Computed values

LDA predicts that ZnSn3O4 (P4mm) (at 0.5 GPa) (remark: doubtful) has a mean electron mass of 0.41 m_e.